According to SevenNet-0 (machine-learned potential), Ir-site Rh in orthorhombic La3IrO7 (Cmcm) (sublattice concentration 1/4) has a substitution energy E_sub of 0.34 eV.

At the PET-OMAD-S (machine-learned potential) level, the tetragonal Hf4NbC2N3 (110) surface (I4mm) (9.0 Å thick film) shows an E_surf of 1.53 J/m2.

At the r²SCAN level, CrGa4 (Im-3m) shows a lattice parameter a of 5.600 angstrom. When it is measured, a = 5.64 Å (PtHg4 type).

At the r²SCAN level, the neutral Al vacancy (next to 6 Al, 2 Pd and 6 Ru) in orthorhombic Ru3PdAl4 (Pmmm) (32-atom supercell, referenced to the pure elements) shows an E_f of 4.47 eV.